DFT results

Formula; Space group; Case; Functional; Remark; Result; expt.
Al2PAs; P-4m2; +1.5% [001]/[110] shear strain; GFN1-xTB (tight binding); -; "energy relative to the unstrained cell 0.642 meV/atom; shear stress 0.639 GPa"; -
In3GaTe2Se2; C2; -2.4% uniaxial strain along [001], other dimensions held; DFT (LDA); doubtful: the gap is so narrow that the bands may be crossed or inverted; calculated smallest direct gap 0.181 eV; -
SnSi5Ge6; Cm; -; SevenNet-l3i5 (machine-learned potential); -; bulk modulus 70 GPa; -
SnMgP2; R3m; -; DFT-PBEsol; -; formation energy -0.22 eV per atom; -
BiSbSe3; -; 2D sheet; PBE0@PBE; doubtful; ionization potential 6.41 eV; -
Zn2STe; P63mc; -; hybrid DFT (HSE06); -; calculated band gap 1.29 eV; ZnS0.5Te0.5 (alloy): band gap = 2.36 eV
Ni2PtTiSi4; Pm; -; PET-OMat-S (machine-learned potential); -; volume 14.3 Å³ per atom; -
Nb2SrCaO6; P4/mmm; -; MACE-MPA-0 (machine-learned potential); without LO-TO splitting; highest zone-center phonon frequency 619 cm⁻¹; -
Co2SiGe; P4/mmm; [110] axis strained uniaxially by +2%; DFT-PBEsol; -; volume 11.3 Å³ per atom; -
Cu3Au-type Au3Pd; -; [001] axis strained uniaxially by -3%; PET-OMat-S (machine-learned potential); -; volume 17.2 Å³ per atom; -
Cd4S2SeTe; P3m1; -; DFT-PBEsol; without LO-TO splitting; highest zone-center phonon frequency 285 cm⁻¹; -
ZrHfN2; Pmmn; -; PET-OMat-S (machine-learned potential); -; bulk modulus 238 GPa; -